Calculated properties

V2MgO2F6 [P1, no. 1] by r2SCAN+U → electron effective mass 1.90 m₀
Mn2YSr2O7 [P21/m, no. 11] by HSE06 hybrid DFT → calculated band gap E_g 0.00 eV